Computed values

Crystal	Space group	System	Functional	Result
tantalum disilicide	P6222	disorder due to antisite defects, long-range order parameter 0.90, where 1 is ordered and 0 random	PBEsol	d_min(Ta–Ta) 2.60 Å; closest Ta···Si contact 2.48 Å; d_min(Si–Si) 2.39 Å
tantalum trialuminide	I4/mmm	Ta randomly substituted for Al, D022 structure, 6.2 per 100 lattice sites, or 8% of the Al sites	PBEsol	d_min(Ta–Ta) 2.64 Å; closest Ta···Al contact 2.67 Å; d_min(Al–Al) 2.66 Å